DFT results

- gaseous GeCl3(OSiMe3)⁻, doublet, anion of: trichloro(trimethylsiloxy)germane: ωB97X-D3(BJ) Hirshfeld charge on the Ge atom 0.32 e, least positive Hirshfeld charge on one Cl atom -0.34 e, most positive Hirshfeld charge on one Cl atom -0.26 e, Hirshfeld charge on the trimethylsiloxo ligand -0.39 e, Hirshfeld spin population on the Ge atom 0.43, lowest Hirshfeld spin population on one Cl atom 0.09
- gaseous GeH2Cl⁻, singlet, anion of: chlorogermyl radical: ωB97X-D3(BJ) Hirshfeld charge on the Ge atom -0.25 e, Hirshfeld charge on each H atom -0.16 e, Hirshfeld charge on the Cl atom -0.43 e
- gaseous GeClI2⁻, singlet, anion of: chlorodiiodogermyl radical: ωB97X-D3(BJ) Hirshfeld charge on the Ge atom 0.03 e, Hirshfeld charge on the Cl atom -0.33 e, Hirshfeld charge on each I atom -0.35 e
- gaseous GeH2(tBu)⁺, singlet, cation of: (tert-butyl)dihydridogermanium: ωB97X-D3(BJ) Hirshfeld charge on the Ge atom 0.61 e, Hirshfeld charge on each lone H on the central Ge 0.01 e, Hirshfeld charge on the tert-butyl ligand 0.36 e
- gaseous GeCl(OH)3⁺, doublet, cation of: chlorotrihydroxygermane: ωB97X-D3(BJ) Hirshfeld charge on the Ge atom 0.74 e, Hirshfeld charge on the Cl atom 0.18 e, least positive Hirshfeld charge on one hydroxo ligand -0.03 e, most positive Hirshfeld charge on one hydroxo ligand 0.14 e, Hirshfeld spin population on the Ge atom 0.01, Hirshfeld spin population on the Cl atom 0.49
- gaseous GeH3(NiPr2), name: (diisopropylamino)germane: ωB97X-D3(BJ) Hirshfeld charge on the Ge atom 0.32 e, least positive Hirshfeld charge on one lone H on the central Ge -0.08 e, most positive Hirshfeld charge on one lone H on the central Ge -0.06 e, Hirshfeld charge on the diisopropylamido ligand -0.10 e
- gaseous GeCl3(NC4H8)⁺, doublet, cation of: trichloro(pyrrolidino)germane: ωB97X-D3(BJ) Hirshfeld charge on the Ge atom 0.50 e, Hirshfeld charge on each Cl atom -0.03 e, Hirshfeld charge on the pyrrolidino ligand 0.58 e, Hirshfeld spin population on the Ge atom 0.03, Hirshfeld spin population on each Cl atom 0.00, Hirshfeld spin population on the pyrrolidino ligand 0.95
- gaseous GeMe3(StBu)⁺, doublet, cation of: (tert-butanethiolato)trimethylgermane: ωB97X-D3(BJ) Hirshfeld charge on the Ge atom 0.45 e, Hirshfeld charge on each methyl ligand 0.00 e, Hirshfeld charge on the tert-butanethiolato ligand 0.54 e, Hirshfeld spin population on the Ge atom 0.03, Hirshfeld spin population on each methyl ligand 0.01, Hirshfeld spin population on the tert-butanethiolato ligand 0.94
- gaseous GeMeEt⁺, doublet, cation of: ethyl(methyl)germanium: ωB97X-D3(BJ) Hirshfeld charge on the Ge atom 0.71 e, Hirshfeld charge on the methyl ligand 0.11 e, Hirshfeld charge on the ethyl ligand 0.18 e, Hirshfeld spin population on the Ge atom 0.66, Hirshfeld spin population on the methyl ligand 0.14, Hirshfeld spin population on the ethyl ligand 0.20
- gaseous Ge(CH2tBu)Cl3, name: trichloro(neopentyl)germane: ωB97X-D3(BJ) Hirshfeld charge on the Ge atom 0.42 e, Hirshfeld charge on the neopentyl ligand 0.01 e, least positive Hirshfeld charge on one Cl atom -0.15 e, most positive Hirshfeld charge on one Cl atom -0.13 e
- gaseous GeFBr, name: bromofluorogermylene: ωB97X-D3(BJ) Hirshfeld charge on the Ge atom 0.42 e, Hirshfeld charge on the F atom -0.25 e, Hirshfeld charge on the Br atom -0.17 e
- gaseous GeMe2(OMe)2⁺, doublet, cation of: dimethoxydimethylgermane: ωB97X-D3(BJ) Hirshfeld charge on the Ge atom 0.60 e, Hirshfeld charge on each methyl ligand 0.06 e, least positive Hirshfeld charge on one methoxo ligand -0.09 e, most positive Hirshfeld charge on one methoxo ligand 0.36 e, Hirshfeld spin population on the Ge atom 0.01, Hirshfeld spin population on each methyl ligand 0.01
- gaseous GeMeI3⁻, doublet, anion of: triiodo(methyl)germane: ωB97X-D3(BJ) Hirshfeld charge on the Ge atom 0.13 e, Hirshfeld charge on the methyl ligand -0.18 e, least positive Hirshfeld charge on one I atom -0.32 e, most positive Hirshfeld charge on one I atom -0.31 e, Hirshfeld spin population on the Ge atom 0.31, Hirshfeld spin population on the methyl ligand 0.04
- gaseous Ge(OH)2, name: dihydroxogermanium: ωB97X-D3(BJ) Hirshfeld charge on the Ge atom 0.38 e, least positive Hirshfeld charge on one hydroxo ligand -0.20 e, most positive Hirshfeld charge on one hydroxo ligand -0.18 e
- gaseous GeOF2, name: difluorooxogermanium: ωB97X-D3(BJ) Hirshfeld charge on the Ge atom 0.79 e, Hirshfeld charge on the O atom -0.40 e, Hirshfeld charge on each F atom -0.19 e
- gaseous GeMe3(OSiMe3), name: trimethyl(trimethylsiloxy)germane: ωB97X-D3(BJ) Hirshfeld charge on the Ge atom 0.48 e, Hirshfeld charge on each methyl ligand -0.08 e, Hirshfeld charge on the trimethylsiloxo ligand -0.25 e
- gaseous GeCl2, name: germanium dichloride: ωB97X-D3(BJ) Hirshfeld charge on the Ge atom 0.37 e, Hirshfeld charge on each Cl atom -0.19 e
- gaseous GeCl2(NMe2), name: dichloro(dimethylamido)germanium: ωB97X-D3(BJ) Hirshfeld charge on the Ge atom 0.36 e, Hirshfeld charge on each Cl atom -0.17 e, Hirshfeld charge on the dimethylamido ligand -0.03 e, Hirshfeld spin population on the Ge atom 0.50, Hirshfeld spin population on each Cl atom 0.12, Hirshfeld spin population on the dimethylamido ligand 0.27